Within r2SCAN (VASP), the Li interstitial at a 3SSF(5,3) on (0001) in silicon carbide (P63mc) (4H structure, stacking in Zhdanov notation toward the Si-polar face, net charge +1, ΔE = E(site) − E(most stable bulk site on the polar fault's lower-energy side)) (remark: not checked against measurements; uncertain by about 0.01 eV from the potential step across the fault) is found to have a relative defect energy ΔE at a site with 4 silicon and 6 carbon neighbours, 4.7 Å from the fault mid-plane on the cation-face side of 1.590 eV, a defect site energy at a distance of 12.3 Å from the central plane of the fault in the anion-face direction (coordination: 4 C) of 0.000 eV, a relative defect energy ΔE at a site with 4 silicon and 6 carbon neighbours, 12.3 Å from the fault mid-plane on the cation-face side of 1.637 eV, a site energy at 12.9 Å from the fault center toward the anion face, next to 4 Si and 6 C of 1.386 eV and a defect site energy at a distance of 14.9 Å from the central plane of the fault in the anion-face direction (coordination: 3 C) of 0.184 eV.
Within r2SCAN (VASP), Be solute atom at an Ga lattice site, coherent TB on (111), in gallium(III) arsenide (F-43m) (polar rotation twin boundary, defect charge -1, with respect to the same defect in the bulk on the lower-energy side) (remark: not checked against measurements; uncertain by about 0.005 eV from the potential step across the fault) is found to have a site energy at 1.2 Å from the fault center toward the anion face (hexagonal stacking) of 0.030 eV, an E_seg (cubic stacking, 2.0 Å from the fault midplane toward the cation face) of 0.015 eV, a relative energy of the site in a cubic-stacked layer 4.5 Å from the fault centre towards the anion-terminated face of -0.001 eV and an E_seg (cubic stacking, 5.3 Å from the fault midplane toward the cation face) of 0.001 eV.
Zn on Ga's site at the intrinsic stacking fault on (111) in GaP (F-43m) (charge -1, relative to its site in the bulk on the polar fault's lower-energy side) was studied in HSE06 on r2SCAN geometries (VASP) (remark: not checked against measurements; uncertain by about 0.005 eV from the potential step across the fault), where its E_site at d = 0.4 Å from the fault center (cation-face side, hexagonal layer) equals 0.002 eV and its site energy at 2.8 Å from the fault center toward the anion face (hexagonal stacking) equals -0.004 eV.
Within HSE06 on r2SCAN geometries (VASP), substitutional Y on the Al site at the (111) intrinsic stacking fault in aluminium phosphide (F-43m) (q = 0, with respect to the same defect in the bulk) (remark: not checked against measurements) is found to have an E_site at d = 0.4 Å from the fault center (cation-face side, hexagonal layer) of -0.150 eV and a site energy at 2.8 Å from the fault center toward the anion face (hexagonal stacking) of -0.037 eV.
Substitutional Be on the In site at the (111) intrinsic stacking fault in indium(III) arsenide (F-43m) (q = -1, with respect to the same defect in the bulk on the polar fault's low-energy side) was studied in r2SCAN (VASP) (remark: not checked against measurements; uncertain by about 0.005 eV from the potential step across the fault), where its E_site at d = 0.4 Å from the fault center (cation-face side, hexagonal layer) equals 0.056 eV, its site energy at 3.1 Å from the fault center toward the anion face (hexagonal stacking) equals 0.040 eV, its E_seg (cubic stacking, 4.0 Å from the fault midplane toward the cation face) equals 0.031 eV and its E_seg (cubic stacking, 11.1 Å from the fault midplane toward the cation face) equals 0.028 eV.
Within r2SCAN (VASP), Se on Si's site at the coherent twin boundary on (111) in Si (Fd-3m) (charge 0, relative to its site in the bulk) (remark: not checked against measurements) is found to have an E_seg (hexagonal stacking, 1.2 Å from the fault midplane) of 0.026 eV, an E_site at d = 2.0 Å from the fault center (cubic layer) of -0.141 eV, an E_site at d = 4.3 Å from the fault center (cubic layer) of 0.055 eV, an E_site at d = 5.1 Å from the fault center (cubic layer) of 0.027 eV and an E_site at d = 7.5 Å from the fault center (cubic layer) of -0.001 eV.
Within r2SCAN (VASP), substitutional Tl on the C site at the (111) intrinsic stacking fault in carbon (Fd-3m) (q = -1, with respect to the same defect in the bulk) (remark: not checked against measurements) is found to have an E_seg (hexagonal stacking, 0.3 Å from the fault midplane) of -1.129 eV, an E_seg (hexagonal stacking, 1.8 Å from the fault midplane) of -0.445 eV, an E_site at d = 2.3 Å from the fault center (cubic layer) of -0.496 eV, an E_site at d = 3.9 Å from the fault center (cubic layer) of 0.201 eV and an E_site at d = 10.1 Å from the fault center (cubic layer) of 0.000 eV.
Within r2SCAN (VASP), Ge solute atom at an P lattice site, coherent TB on (111), in indium(III) phosphide (F-43m) (polar rotation twin boundary, defect charge -1, with respect to the same defect in the bulk on the lower-energy side) (remark: not checked against measurements; uncertain by about 0.005 eV from the potential step across the fault) is found to have an E_site at d = 1.3 Å from the fault center (cation-face side, hexagonal layer) of 0.020 eV, a relative energy of the site in a cubic-stacked layer 2.1 Å from the fault centre towards the anion-terminated face of 0.008 eV, an E_seg (cubic stacking, 4.7 Å from the fault midplane toward the cation face) of 0.015 eV and a relative energy of the site in a cubic-stacked layer 5.6 Å from the fault centre towards the anion-terminated face of 0.000 eV.
Mg solute atom at an Sc lattice site, coherent TB on (111), in scandium trialuminide (Pm-3m) (twinned by reflection, its bulk site taken as zero) was studied in RPBE on rescaled r2SCAN geometries (VASP) (remark: not checked against measurements), where its relative energy of the site adjacent to 12 aluminum atoms at a distance of 0.0 Å from the middle of the fault equals -0.098 eV and its relative energy of the site adjacent to 12 aluminum atoms at a distance of 2.3 Å from the middle of the fault equals -0.100 eV.
Ga on Ge's site at the I3 (T2) stacking fault on (0001) in Ge (P63/mmc) (charge -1, relative to its site in the bulk) was studied in HSE06 on r2SCAN geometries (VASP) (remark: not checked against measurements), where its E_seg (hexagonal stacking, 1.2 Å from the fault midplane) equals -0.005 eV, its E_site at d = 2.1 Å from the fault center (cubic layer) equals 0.001 eV and its E_seg (hexagonal stacking, 5.3 Å from the fault midplane) equals -0.007 eV.
As on P's site at the coherent twin boundary on (111) in BP (F-43m) (a rotation twin, charge 0, relative to its site in the bulk) was studied in r2SCAN (VASP) (remark: not checked against measurements), where its E_site at d = 1.0 Å from the fault center (cation-face side, hexagonal layer) equals -0.048 eV, its relative energy of the site in a cubic-stacked layer 1.6 Å from the fault centre towards the anion-terminated face equals -0.002 eV, its E_seg (cubic stacking, 3.6 Å from the fault midplane toward the cation face) equals 0.003 eV, its relative energy of the site in a cubic-stacked layer 4.3 Å from the fault centre towards the anion-terminated face equals 0.001 eV and its relative energy of the site in a cubic-stacked layer 6.9 Å from the fault centre towards the anion-terminated face equals 0.000 eV.
Zr on Al's site at the intrinsic stacking fault on (111) in AlSb (F-43m) (charge +1, relative to its site in the bulk on the polar fault's lower-energy side) was studied in PBEsol on rescaled r2SCAN geometries (VASP) (remark: not checked against measurements; uncertain by about 0.005 eV from the potential step across the fault), where its E_site at d = 0.5 Å from the fault center (cation-face side, hexagonal layer) equals -0.099 eV and its site energy at 3.1 Å from the fault center toward the anion face (hexagonal stacking) equals -0.061 eV.